Calculated properties

At the PBEsol on rescaled r²SCAN geometries level, a freestanding 0.81-nm-diameter nanowire oriented along the [110] direction of Rh (elemental rhodium) (Fm3̄m) (periodic cell containing 10 atoms) (remark: functionals differ widely on its moments) shows a density of states at the Fermi level of 2.01 states/(eV atom).
At the RPBE on rescaled r²SCAN geometries level, a freestanding (0001) thin film (t = 2.98 nm) of WC (tungsten monocarbide) (P6̄m2) (21 atomic planes, top and bottom surfaces terminated by tungsten) shows a density of states at the Fermi level of 0.180 states/(eV atom).
According to r2SCAN, a freestanding 0.44-nm-diameter nanowire oriented along the [100] direction of IrSi (iridium monosilicide) (Pnma) (6 atoms/cell, cell formula Ir₃Si₃) (remark: partly reconstructed from the ideal cut; magnetic here, unlike the bulk, perhaps spuriously) has a density of states at the Fermi level (broadened, with the Fermi level inside its gap) of 0.0016 states/(eV atom).
According to r²SCAN on PBEsol geometries, Al randomly substituted for Ru in RuAl (ruthenium monoaluminide) (Pm3̄m) (6.1 defects per 100 lattice sites, i.e. 12% of the Ru sublattice) has a density of states at the Fermi level of 0.51 states/(eV atom).